Calculated properties

compound, space group, functional, result
trigonal CsPm(SO₄)₂, "P3̄, #147", r²SCAN, in-plane (ab) electron effective mass 1.9 m0; electron effective mass m_e* along the c direction 5.7 m0
orthorhombic Ca₂InAlS₅, "Cmc2₁, #36", r²SCAN, electron effective mass m_e* along the c direction 0.69 m0; electron effective mass along the a axis 0.87 m0; b-axis electron effective mass 1.1 m0